Computed values

silver aluminum oxide (110) [I-42d, no. 122], 8.7 Å slab | HISS (remark: doubtful: it includes the strain energy of another functional's geometry) | surface energy: 1.5 J/m²
ZrTiSn (10-10) [P-62m, no. 189], 6.4 Å slab | r2SCAN meta-GGA | surface energy: 2.0 J/m²
Co3Cu4 (11-20) [R3m, no. 160], 6.2 Å slab | MEAM (force field) | surface energy: 1.7 J/m²
LaIrCoO6 [P312], (11-20) surface, 10.1 Å film | r²SCAN+rVV10 (remark: doubtful: it includes the strain energy of another functional's geometry) | surface energy: 1.5 J/m²
lithium metazirconate (100) [Cmmm, no. 65], 6.3 Å slab | DFT-LDA (remark: doubtful: it includes the strain energy of another functional's geometry) | surface energy: 1.3 J/m²
magnesium carbodiimide (11-20) [P6_3/mmc, no. 194], 8.1 Å slab | PET-OMAD-S (machine-learned potential) | surface energy: 0.8 J/m²
MnCoO4 [Imma], (110) surface, 8.0 Å film | r²SCAN+rVV10 (remark: doubtful: it includes the strain energy of another functional's geometry) | surface energy: 1.4 J/m²
HgSnBi2 (11-20) [R-3m, no. 166], 8.8 Å slab | PET-OMat-S (machine-learned potential) | surface energy: 0.3 J/m²
V2Sn (100) [I4/mmm, no. 139], 4.8 Å slab | HSE06 hybrid DFT (remark: doubtful: it includes the strain energy of another functional's geometry) | surface energy: 2.0 J/m²
Hf2V2C3 (001) [C2/m, no. 12], 10.0 Å slab | DFT (PBEsol) | surface energy: 2.5 J/m²
Ca3CuN2O (110) [P4/mmm, no. 123], 7.4 Å slab | r²SCAN+rVV10 | surface energy: 0.9 J/m²
NiAl5 (11-20) [P-3m1, no. 164], 7.0 Å slab | MACE-MPA-0 (machine-learned potential) | surface energy: 1.1 J/m²
Cs2SiH6 (11-20) [P-3m1, no. 164], 11.5 Å slab | r2SCAN meta-GGA | surface energy: 0.3 J/m²
Co2Pt2Ni3 (11-20) [R3m, no. 160], 5.2 Å slab | r2SCAN meta-GGA | surface energy: 2.1 J/m²
CeTi2O6 (11-20) [P-31m, no. 162], 7.6 Å slab | HSE12 (remark: doubtful: it includes the strain energy of another functional's geometry) | surface energy: 1.1 J/m²
YAsO (100) [Imm2, no. 44], 7.8 Å slab | SG4 (remark: doubtful: it includes the strain energy of another functional's geometry) | surface energy: 0.9 J/m²
ordered YCuGe0.5Sn0.5 (11-20) [P3m1, no. 156], 4.4 Å slab | HSE06 hybrid DFT (remark: doubtful: it includes the strain energy of another functional's geometry) | surface energy: 1.3 J/m²
Pd7Ag6 [R-3m], (10-11) surface, 8.8 Å film | HSE12s (remark: doubtful: it includes the strain energy of another functional's geometry) | surface energy: 1.0 J/m²
chromium dinitride (11-20) [P-6m2, no. 187], 8.0 Å slab | r²SCAN+rVV10 (remark: doubtful: it includes the strain energy of another functional's geometry) | surface energy: 2.8 J/m²
LaNiBi [F-43m], (110) surface, 7.0 Å film | HSEsol (remark: doubtful: it includes the strain energy of another functional's geometry) | surface energy: 1.1 J/m²
Sc2FeAl4Ge2 (001) [I4/mmm, no. 139], 9.4 Å slab | PET-MAD-S 1.6 (machine-learned potential) | surface energy: 1.0 J/m²
L10 VPt (101), 15.4 Å slab | r²SCAN+D3(BJ)-ATM | surface energy: 2.7 J/m²
Al2SSe2 (010) [Imm2, no. 44], 11.3 Å slab | SCAN (remark: doubtful: it includes the strain energy of another functional's geometry) | surface energy: 0.6 J/m²
Hf3N2 (10-11) [R-3c, no. 167], 6.8 Å slab | DFT-LDA (remark: doubtful: it includes the strain energy of another functional's geometry) | surface energy: 2.9 J/m²
Ge9C (11-20) [R3m, no. 160], 5.8 Å slab | HSE06 hybrid DFT (remark: doubtful: it includes the strain energy of another functional's geometry) | surface energy: 0.8 J/m²
Ru3Pt2Ag (010) [Cm, no. 8], 8.1 Å slab | DFT (PBEsol) | surface energy: 2.5 J/m²
BeCd2SeTe2 [Imm2], (010) surface, 8.5 Å film | r2SCAN meta-GGA | surface energy: 0.3 J/m²
AlB2-type zirconium boride (10-11) [P6/mmm, no. 191], 10.8 Å slab | SevenNet-0 (machine-learned potential) | surface energy: 2.2 J/m²
Sc6Sn2O (0001) [P-3m1, no. 164], 5.1 Å slab | HSE06 hybrid DFT (remark: doubtful: it includes the strain energy of another functional's geometry) | surface energy: 1.2 J/m²
ordered ZnS0.5Te0.5 (11-20) [R3m, no. 160], 8.1 Å slab | WC | surface energy: 0.3 J/m²
CaNiGe (100) [P4/nmm, no. 129], 12.4 Å slab | DFT (PBEsol) | surface energy: 1.0 J/m²
Y4SiSe3 [I4/mmm], (100) surface, 5.7 Å film | r2SCAN meta-GGA | surface energy: 0.7 J/m²